Calculated properties

At the GLLB-SC level, zincite (ZnO) (-2.25% biaxial strain parallel to (0001)) shows a reciprocal of the direction-averaged inverse hole effective mass of 0.737 mₑ. Experimentally, unstrained ZnO (wurtzite, P63mc) has a hole mass of 0.59 m_e.

According to DFT-PBEsol, cubic BSb has a reciprocal of the direction-averaged inverse hole effective mass of 0.203 mₑ and a largest normal-mode wavenumber at the simulation cell's Brillouin-zone center of 629.8 cm-1.

At the DFT-PBEsol level, trigonal YOF shows a reciprocal of the direction-averaged inverse hole effective mass of 2.666 mₑ.

According to DFT-PBEsol, GeSiC$_2$ in No. 115 has a reciprocal of the direction-averaged inverse hole effective mass of 0.419 mₑ, a G$_{Hill}$ of 167.3 GPa, a Hill-averaged Young's modulus of 394.2 GPa, an elastic stiffness constant C$_{11}$ of 461.1 GPa and an elastic stiffness constant C$_{12}$ of 26.76 GPa.

At the DFT (LDA) level, CdCl2-type CdBr$_2$ in No. 166 (remark: doubtful) shows a reciprocal of the direction-averaged inverse hole effective mass of 1.032 mₑ.

At the revPBE+D3(BJ) level, ZnTe in No. 216 (-2.4% biaxial strain parallel to (001)) shows a reciprocal of the direction-averaged inverse hole effective mass of 0.202 mₑ, a total energy per atom referenced to zero strain of 6.402 meV/atom and an average of the two in-plane principal stresses (tension taken as positive) of -1.589 GPa. In experiments on unstrained ZnTe (zincblende, F-43m), the hole mass is 0.6 m_e.

At the DFT (LDA) level, antifluorite Li$_2$O (-1% biaxial strain parallel to (001)) (remark: doubtful) shows a reciprocal of the direction-averaged inverse hole effective mass of 1.320 mₑ.

At the DFT (LDA) level, ZrSiC$_2$ in No. 160 shows a reciprocal of the direction-averaged inverse hole effective mass of 0.793 mₑ.

At the revTPSS level, KMgP in P4/nmm (remark: doubtful) shows a reciprocal of the direction-averaged inverse hole effective mass of 0.772 mₑ.

According to r²SCAN+rVV10, LiCdAs in No. 216 (using the LiZnAs cell parameters) has a reciprocal of the direction-averaged inverse hole effective mass of 0.158 mₑ.

According to DFT-r2SCAN, HfSiC2 in R3m (+2% uniaxial strain along [0001], other dimensions held) (remark: doubtful) has a reciprocal of the direction-averaged inverse hole effective mass of 1.129 mₑ.

According to WC, zinc blende ZnS in No. 216 (at p = 3 GPa) has a reciprocal of the direction-averaged inverse hole effective mass of 0.355 mₑ. When ZnS (zincblende, F-43m) at ambient pressure is measured, the hole mass is 0.59 m_e (300 K).

At the DFT-PBEsol level, MgSiO$_3$ in No. 167 (remark: doubtful) shows a reciprocal of the direction-averaged inverse hole effective mass of 3.015 mₑ.

According to DFT-PBEsol, calcite-type ScBO$_3$ in No. 167 (at p = 4.5 GPa) (remark: doubtful) has a reciprocal of the direction-averaged inverse hole effective mass of 1.588 mₑ.

According to DFT-PBE, ScAlN$_2$ in No. 115 has a reciprocal of the direction-averaged inverse hole effective mass of 1.886 mₑ.

At the rSCAN level, zinc blende CdSe shows a reciprocal of the direction-averaged inverse hole effective mass of 0.222 mₑ. In the lab, CdSe (P63mc) shows a hole mass of 0.6 m_e (density-of-states).